{"formula": "Ca3Cu4", "sg": "Cmcm", "xc": "r²SCAN", "theoretical density [g/cm³]": 4.26, "formation energy ΔE_cp relative to the most competing phases [meV/atom]": 7, "atomization energy per atom [eV atom⁻¹]": 3.22, "DOS at E_F [per eV per atom]": 0.54}
{"formula": "Mg3MoO6", "sg": "R3", "xc": "r²SCAN", "theoretical density [g/cm³]": 4.20, "formation energy ΔE_cp relative to the most competing phases [meV/atom]": 44, "atomization energy per atom [eV atom⁻¹]": 5.42}
{"formula": "In7Te10", "sg": "R32", "xc": "r²SCAN", "theoretical density [g/cm³]": 5.34, "formation energy ΔE_cp relative to the most competing phases [meV/atom]": -4, "atomization energy per atom [eV atom⁻¹]": 2.78}
{"formula": "antiperovskite Ca3OPb", "sg": "Pm-3m", "xc": "r²SCAN", "theoretical density [g/cm³]": 5.05, "formation energy ΔE_cp relative to the most competing phases [meV/atom]": -47, "atomization energy per atom [eV atom⁻¹]": 4.15}
{"formula": "IPr2Zn2", "sg": "P-6m2", "xc": "r2SCAN+rVV10", "theoretical density [g/cm³]": 6.59, "formation energy ΔE_cp relative to the most competing phases [meV/atom]": -31, "DOS at E_F [per eV per atom]": 0.60}
{"formula": "In11La5Ni6", "sg": "Cmmm", "xc": "r²SCAN", "theoretical density [g/cm³]": 7.94, "formation energy ΔE_cp relative to the most competing phases [meV/atom]": -8, "atomization energy per atom [eV atom⁻¹]": 3.88, "DOS at E_F [per eV per atom]": 0.33}
{"formula": "GdVO4", "sg": "I41/amd", "xc": "r2SCAN+U", "theoretical density [g/cm³]": 5.48, "formation energy ΔE_cp relative to the most competing phases [meV/atom]": -204, "measured": "density = 5.48 g/cm³ (zircon, single crystal)"}
{"formula": "hexagonal tungsten bronze-type AlF3", "xc": "r²SCAN", "theoretical density [g/cm³]": 2.86, "formation energy ΔE_cp relative to the most competing phases [meV/atom]": 8, "atomization energy per atom [eV atom⁻¹]": 5.42, "measured": "AlF3 (R-3c): cohesive energy = 5.35 eV per atom (heats of formation); AlF3 (trigonal, R-3c): density = 3.1 g/cm³"}